First-principles data

| Formula | Space group | Case | Method | Remark | Result |
|---|---|---|---|---|---|
| HfOF₂ (amorphous) | - | ligand transfer F* + SiCl4 → Cl* + SiFCl3, which hands Cl to a top Hf atom (originally bonded to 6 F), 1.39 nm² supercell | transition-state theory on HSE06-D3(BJ)//r2SCAN+rVV10 | r2SCAN+rVV10 missed its lab check on barriers; a higher saddle may lie on the way; one site of one small amorphous model | lg(r/s⁻¹) per free surface site at 150 °C, starting from the gas at a pressure of 1 Torr -3.6; lg(r/s⁻¹) per free surface site at 250 °C, starting from the gas at a pressure of 1 Torr -2.8; lg(r/s⁻¹) per free surface site at 350 °C, starting from the gas at a pressure of 1 Torr -2.2; log10 of the kinetic constant in s⁻¹ for the adsorbed molecule passing over the barrier at 150 °C 0.4; log10 of the kinetic constant in s⁻¹ for the adsorbed molecule passing over the barrier at 250 °C 2.6; log10 of the kinetic constant in s⁻¹ for the adsorbed molecule passing over the barrier at 350 °C 4.1 |
| reaction WH2Cp2* → WH2(Cp)* + (Cp)* on W(110) | - | - | optB88-vdW//rev-vdW-DF2 | this method puts whole depositions too far uphill | energy change of the surface reaction, each species adsorbed on its own -0.30 eV |
| adsorbed Mo cluster of size n = 3 on Ir(111) | - | lowest-energy structure found, unreacted with the surface | RPBE | the same calculation in r2SCAN+rVV10 missed its lab check | energy gain per atom on clustering of isolated adatoms (positive if clustering is favorable) 0.29 eV; E_(N−1) + E_1 − E_N (adsorbed clusters and isolated adatom) 1.00 eV; energy per atom relative to the bulk metal 0.77 eV; E_bind per atom, free-atom reference (positive = stable) 4.88 eV |
| amorphous In-Ga-Zn oxide (In:Ga:Zn = 2:1:2) | - | O atom (neighbours Ga at 1.93 Å (which has 4 O), Zn at 1.98 Å (4 O), Zn at 1.99 Å (5 O), In at 2.17 Å (6 O); 2.52 Å from the defect) at an O vacancy (charge 0; the missing O was bonded to 1 In, 1 Ga and 2 Zn; nearest metals Zn at 1.5 Å, Ga at 1.7 Å, In at 1.9 Å, Zn at 2.6 Å and Zn at 3.6 Å), 1 eV broadening, energy scale calibrated to ZnO's measured peak | r2SCAN with a full core hole | such values missed their lab check; a learned potential made the glass | oxygen K-edge XAS onset (0.25 Mb cross-section threshold) 532.10 eV; O K-edge XAS centroid (528–548 eV) 538.86 eV; energy of the 1st of 3 peaks in the oxygen K-edge X-ray absorption spectrum 535.5 eV; absorption peak position E_peak at the O K edge (peak 2 of 3) 537.8 eV; E_peak (O K-edge absorption, peak 3 of 3) 545.0 eV |
| thermal ALD of Ni₂Si on Ni-terminated δ-Ni₂Si(100) (b < a < c setting) using Ni(CO)₄ followed by SiH₃CH₃ | - | doses: 10 Pa for 2 s then 100 Pa for 10 s, with 5 s purges | a mean-field microkinetic model on optB88-vdW//rev-vdW-DF2 (worse than guessing on published processes) | this model missed its lab check; growth from the precursor alone may be false; the model has no sink for the precursor's carbon, so any that stays limits growth; saturation is unsure, as dense layers rebuild the surface; unlimited, CVD-like growth from an endless supply of gas, with solid C favoured | net per-cycle Ni growth at 100 °C 6300 atoms/nm²; net per-cycle Si growth at 100 °C 4000 atoms/nm² |
| Al₂SiO₅ in the amorphous state | - | reaction Al-O + HF → Al-F + H-O of one molecule with one Al-O bond, averaged over 2 representative bonds | r2SCAN on r2SCAN+rVV10 geometries | barely checked against measurements; a learned potential made the glass; probably about 0.2 eV too low, to judge by coupled cluster on molecules; the search is unsure in glasses with a metal; many such bonds gave no path; the molecule may have easier ways to react; a higher saddle may lie on the way; at some sites a higher saddle may lie on the way | reaction barrier measured from the free molecule and the empty glass 1.09 eV |
| InGaZnO₄ in the amorphous state | - | reaction In-O + H2O → In-OH + H-O of one molecule with one In-O bond, at one 2.1 Å bond picked for a low product, with the attacked In bonded to 5 O, and the leaving O to 2 In and 2 Zn at angles of 101°, 119° and 128° to the bond, in the product | r2SCAN+rVV10 | a learned potential made the glass; other bonds change too; the molecule falls apart with no barrier; the attacked bond doesn't fully break | Bader charge on the attacked In atom 1.96 e; Bader charge of the leaving oxygen -1.28 e; QTAIM charge of the molecule's O atom -1.34 e; partial charge (Bader) on the transferred H 0.63 e |
| wurtzite AlN co-doped with Ca (12.5% of cation sites) and Sn (12.5% of cation sites) | - | zero stress, one Al₃₆Ca₆Sn₆N₄₈ special quasirandom structure (SQS), single-domain | HSE06 | the same calculation in r2SCAN+rVV10 missed its lab check | piezoelectric modulus d33 7.6 pm/V; piezoelectric modulus d31 -3.2 pm/V; piezoelectric modulus d15 -3.8 pm/V; d33,f piezo coefficient of a clamped thin film (c-axis direction) 5.20 pm/V |
| pseudomorphic Ti on bare cubic TaN(100) | - | - | RPBE | the same calculation in r2SCAN+rVV10 missed its lab check on wetting; depends on the slab's thickness, as the crystal is unstable; a soft, vacancy-free slab, unlike the real crystal; the slab's layers can slide, which moves energies by 0.2 eV | ΔE per atom for adding monolayer 1 from unstrained bulk metal (< 0 for wetting) -0.18 eV; energy per atom to add ML 2, referenced to strain-free bulk metal -0.13 eV; change in surface energy on adding the first monolayer, relative to the bulk metal -0.29 J/m²; energy released per atom on forming the first monolayer from free gas-phase atoms (positive if exothermic) 4.99 eV |
| amorphous Si₃N₄, surface groups: 4.3 NH₂/nm² + 4.3 NH/nm² | - | reaction [CHO2]* + HfCl4 → Cl* + [CHO2]HfCl3 at a full inhibitor layer of HCOOH (bound by HCOOH + NH2* → CHO2* + NH3; 4.3 per nm²), less one molecule per cell,, surface cell area 1.16 nm² | r2SCAN+rVV10 | not checked against measurements; an unconfirmed saddle; its edge-sharing tetrahedra may be unusually reactive; one patch of a glass that a learned potential made; the slab has a lower form | ΔE_TS (vs. separated reactants) -0.24 eV; activation barrier from the adsorbed state 1.34 eV |
| aqueous reaction HF + H10N6OSi4 (SMILES O[Si]12N[SiH]3N[SiH](N[SiH](N3)N1)N2) → H11FN6OSi4 (SMILES N[SiH]1N[SiH]2N[SiH](N1)N[Si](O)(F)N2) | - | un-ionized molecules at 1 M in pure water, without explicit solvation | ωB97M-V/C-PCM//B3LYP-D4 | checked against only a few measurements | Gibbs free energy of reaction at 25 °C -122.8 kJ/mol |
| elementary step CH₃C(CH₃)NCCH₂* → CH₃C(CH₃)NC* + CH₂* on NiSi(111) with mixed Ni/Si termination | - | - | r2SCAN+rVV10//rev-vdW-DF2 | the same calculation in rev-vdW-DF2 missed its lab check | forward barrier E_a,fwd, referenced to the adsorbed reactant 0.75 eV |
| a-HfO₂/a-In₃GaZn₂O₈ stack | - | Hf atom (bonded to 6 O at 1.97 to 2.24 Å; 2.5 Å from the defect's centre; 0.6 Å into the amorphous HfO2 from the interface) at an O vacancy (charge +2; 1.6 Å into the amorphous In3GaZn2O8 from the interface) in a stack | HSE06 ΔSCF | atoms' shifts narrowly missed their lab check; one small model of the interface; includes a wider rearrangement of the stack; the frozen core made Hf's shifts 21% too large in test molecules | Hf 4f BE shift vs. the same atom without the defect 0.33 eV |
| the aqueous cleavage of the Si-Ge bond of Si(GeH3)(OH)2-GeH3 (a cluster model of SiGe) by H2F3⁻ | - | 3 further explicit waters, etchant at 1 mol/L, associative path | LC-ωPBE-D3(BJ)/SMD//B3LYP-D4 | this method missed its lab check; the change with temperature is unreliable; ωB97M-V's barriers for Ge and SiGe are far above those from measured etch rates | log10 of the per-bond transition state theory rate in s⁻¹ at 80 °C in 1 M etchant 2.5 |
| dissociative electron attachment to gas-phase MoHCl₄ yielding H⁻ and MoCl₄ | - | - | PBE0-D3(BJ)//ωB97X-D3(BJ) | not checked against measurements | 0 K thermochemical limit for the reaction 0.65 eV |
| oxidation of a model Si(100) site by H₂O₂ in water (Si-Si bond of Si(OH)F-Si, edge of a Si10 cage with H caps) | - | with 3 extra water molecules treated explicitly, 1 mol L⁻¹ etchant, oxidation via a multistep mechanism | PBE0-D3(BJ)/SMD//B3LYP-D4 | this method missed its lab check; the change with temperature is unreliable | log10 of the per-bond transition state theory rate in s⁻¹ at 80 °C in 1 M etchant 2.1 |
| AlClI* dissociation to AlI* + Cl* on the Al₃Sc(111) surface exposing both Al and Sc | - | - | optB88-vdW//rev-vdW-DF2 | this method puts whole depositions too far uphill | energy change of the surface reaction, each species adsorbed on its own -0.04 eV |
| alpha-quartz GeO₂ | - | tin-for-germanium substitution | HSE06 | the host's gap may be too narrow | (+1/0) donor level above the valence band 0.30 eV; donor ionization energy (+1/0) 5.55 eV |
| pristine Cu(111) | - | reaction SiMe3(NHSiMe3) → C6H18NSi2* + H* (by C-H scission; SiMe3(NHSiMe3) = hexamethyldisilazane), surface cell area 0.88 nm² | RPBE//r2SCAN+rVV10 | not checked against measurements | E(adsorbed products) − E(separated reactants) 1.64 eV |
| the reaction Ru(acac)2(CO)2* → Ru(acac)2(CO)* + CO* on Ru(0001) precovered with 5.0 H per nm² | - | 1.59 nm² cell, acac: acetylacetonate | rev-vdW-DF2 | this method missed its lab check on clean surfaces' barriers; the search may have missed a lower arrangement of the layer; any barrier to entering the layer is left out | apparent activation barrier, referenced to the gas-phase reactant -2.61 eV |
| the third transition state in the aqueous cleavage of the Si-O bond of Si(OH)2-O in the ring Si(OH)2O(SiH2O)2 (a cluster model of strained SiO2) by H3PO4 | - | 3 further explicit waters, etchant at 1 mol/L, associative path; at this point: Si-O breaks and 2 H transfers | ωB97M-V/SMD//B3LYP-D4 | - | Wiberg bond index of the Si–O bond to the leaving group 0.36; net atomic charge of the silicon centre from intrinsic atomic orbitals 1.88 e; IAO atomic charge on the departing O atom -0.91 e |
| transition state for gas-phase ligand exchange between GeCl₄ and Zn(C₂H₅)₂ to give GeCl₃CH₂CH₃ and Zn(C₂H₅)Cl | - | on the singlet potential energy surface | ωB97X-D3(BJ) | - | magnitude of ν_imag 157 cm⁻¹; Cl···Zn separation in the additional bonding contact between the reactants 2.72 Å; Mayer bond order for the additional inter-reactant Cl-Zn bond 0.20; Hirshfeld charge of the first reactant fragment -0.07 e |
| Al₃Ti | I4/mmm | free-standing (112) nanofilm (thickness 0.23 nm), D022 structure, 1 atomic layer, 300 K, current along [1-10] | PBEsol on rescaled r2SCAN geometries | not checked against measurements | ballistic conductance per unit width 2.66 G₀/nm; ballistic conductance per unit area 0.904 ×10¹⁵ S/m²; ratio of ballistic conductance per cross-sectional area to that of the bulk 1.85; conductivity normalised by its bulk value at the same constant τ 1.88; percentage of ballistic conductance carried by majority-spin electrons 42 % |
| amorphous HfSiO4 | - | one Ne atom, at one cell's bottleneck, in a ring of 3 Hf, 2 Si and 5 O atoms, centred 2.01 Å from the nearest atom of the undisturbed glass, closest contact Ne to O 2.39 Å | PBE0-D3(BJ) on r2SCAN+rVV10 geometries | not checked against measurements; a learned potential made the glass | permeation energy barrier ΔE_perm (top of the easiest pathway through the glass, with the free gas as zero) 0.96 eV; energy barrier for diffusion along the easiest path through the glass (highest point minus lowest-energy site) 1.00 eV |